First-principles data

* hexagonal Hf2S (dihafnium sulfide) (P6_3/mmc): HSE calculated band gap 0.00 eV
* orthorhombic K2LiCoH6 (Pnnm): HSE calculated band gap 4.73 eV
* hexagonal Bi4ZnSi3O13 (P6_3): HSE calculated band gap 4.77 eV
* tetragonal BeCP2 (I-42d): DD-r2SCANH calculated band gap 1.98 eV
* rhombohedral ZnSb2Se (R3m): HSEsol calculated band gap 0.38 eV
* epsilon-VO(PO4) (Cc): r²SCAN calculated band gap 2.01 eV
* trigonal Mg17CoO18 (P-3m1): r2SCAN+U calculated band gap 3.19 eV
* monoclinic Li2Zn4W4SiO16F6 (C2/m): r2SCANh calculated band gap 4.44 eV
* monoclinic LiMgScWN4 (Pc): HSE calculated band gap 3.24 eV
* hexagonal CrP (chromium phosphide) (P-6m2): r²SCAN calculated band gap 0.00 eV
* rhombohedral CsSc2SbO6 (R-3): DD-RSH-CAM with spin-orbit coupling calculated band gap 7.51 eV
* MgAl2Se4 (I-4): DD-r2SCANH with spin-orbit coupling calculated band gap 4.36 eV
* rhombohedral Al9Bi2Sb9 (R3m): HSE calculated band gap 0.85 eV
* rhombohedral FeTiN2 (R-3m): r²SCAN calculated band gap 0.00 eV
* monoclinic Gd2Hf4O11 (Cm): HSE calculated band gap 5.93 eV
* monoclinic ordered Na0.2Li0.8F (C2/m): r²SCAN calculated band gap 9.17 eV